* AgAsO<sub>2</sub> (C2), (100)-oriented surface: r²SCAN surface energy per unit area 0.36 J/m²
* orthorhombic VInO<sub>4</sub>, (112)-oriented surface: r2SCAN+U surface energy per unit area 0.81 J/m²
* Cr<sub>3</sub>V<sub>2</sub>Si<sub>3</sub> (Ibam), (121)-oriented surface: r²SCAN surface energy per unit area 2.15 J/m²
* Bi<sub>2</sub>GaIn (I-42d), (110)-oriented surface: r2SCAN+rVV10 surface energy per unit area 0.47 J/m²